DFT results

Compound  Symmetry  System  Method  Formation energy [eV]
Cd4ZnTe5 (cadmium zinc telluride)  I-4  neutral tellurium vacancy defect, under tellurium-rich conditions  r²SCAN+rVV10  2.68
KIrS2  R-3m  neutral S vacancy, S-rich  r²SCANh  3.42